fluorinated monoclinic HfO2(-111) with a surface F density of 18.3 × 10¹⁴ cm⁻², surface F atom (bonded to 2 Hf; 0.3 Å below the adsorbate-free surface's top heavy atom; one of 2 alike) beside intact adsorbed Si(OEt)4, coverage 0.76 per nm² by PBEsol ΔSCF on r2SCAN+rVV10 geometries (remark: its lab check passed, but had no case like this; the surface is metastable, as it has a lower form; a bond of the surface opens) => core-level F 1s binding energy (from the vacuum level of the adsorbate-free surface, calibrated to one measured line) 692.44 eV